Formula; Space group; Method; Result
CsNaThF6; F-43m; HSE; "calculated direct band gap 8.95 eV; theoretical density 4.27 g cm⁻³; decomposition energy (negative if stable) 69 meV per atom"
K3Bi2Cl9; P321; HSE; calculated direct band gap 4.17 eV
La2NiCrO6; P-1; r2SCAN+U; calculated direct band gap 0.72 eV
Ge2Te3; Fdd2; HSE; calculated direct band gap 1.75 eV
Sr4Bi2O; I4/mmm; HSE; calculated direct band gap 1.60 eV
Ba4PI4F; I222; HSE; calculated direct band gap 1.94 eV
VOClF; Ima2; r2SCAN+U; calculated direct band gap 1.55 eV
Cs2SrI4; I4/mmm; HSE; calculated direct band gap 4.86 eV
ScSn2TaO6; R3m; HSE; calculated direct band gap 3.60 eV
CdAs2O6; P-31m; HSE; calculated direct band gap 4.64 eV
RbAgO; I4/mmm; GGA-PBE; calculated direct band gap 1.45 eV
RbRhF4; I4/mcm; HSE; calculated direct band gap 2.75 eV